Computed values

Q: What does r²SCAN+rVV10 give for the band of the torsion of OH bonded to Si (one mode per cell) at the reacting site after the step O-H* + Mo(NMe2)4 → O-Mo(NMe2)3* + HNMe2 on hydroxylated (101) face of α-cristobalite SiO2 with 4.9 OH nm⁻² present as single silanols (supercell cross-section 1.6 nm²) (remark: the product may have lower forms)?
A: The weight of the assigned motion in the band is 79 %.